Computed values

| Formula | Space group | Functional | Remark | Conduction-band effective mass [mₑ] |
|---|---|---|---|---|
| Ba2CaF6 | Immm | TASK | doubtful | 2.13 |